Computed values

In the lab, Ni2Si (Pnma) shows a work function of 4.9 eV. We ran optB88-vdW//rev-vdW-DF2 on the (110) Ni$_2$Si surface (Pnma) (outer planes as cut: Ni/Ni/Si/Si at depths of 0.0/0.4/0.5/0.7 Å, axes: 5.0 × 3.7 × 7.0 Å) (remark: not checked against measurements) and found that its workfunction is 5.02 eV.
In experiments on Ru (hcp, P63/mmc), the work function is 4.8 eV (polycrystal). We ran PBEsol on the (01-16) Ru surface (P6$_3$/mmc) (miscut from (0001), without reconstruction) (remark: not checked against measurements) and found that its workfunction is 4.75 eV.
When the (10-11) surface of WAl5 (P6322) (outer planes as cut: W/Al/W/Al at depths of 0.0/0.3/0.6/0.9 Å) is calculated with optB88-vdW//rev-vdW-DF2 (remark: not checked against measurements), the workfunction is 4.17 eV.
We ran RPBE on Mo(110) covered by one pseudomorphic Ta monolayer (remark: the added element's arrangement is assumed) and found that its workfunction is 4.64 eV.
When Rh(111) covered by one pseudomorphic Cu monolayer is calculated with RPBE (remark: the added element's arrangement is assumed), the workfunction is 4.52 eV.
When Cu(110) surface is calculated with r2SCAN+rVV10, the workfunction is 4.44 eV.
In the lab, Ir (fcc, Fm-3m) shows a work function of 5.27 eV. We ran r2SCAN+rVV10 on rescaled PBEsol geometries on the (335) Ir surface (Fm-3m) (miscut from (111), without reconstruction) (remark: not checked against measurements) and found that its workfunction is 5.43 eV.
Experimentally, TiN (Fm-3m) has a work function of 3.74 eV (approximate value). When the (332) TiN surface (Fm-3m) (unreconstructed stepped surface with N-terminated (111) terraces, edge termination ranked second in stability by PBEsol at midpoint chemical potentials, minimum coordination number 2 (on N), N-enriched by 0.33 atoms per period vs. bulk and terraces) is calculated with PBEsol (remark: not checked against measurements), the workfunction is 7.14 eV.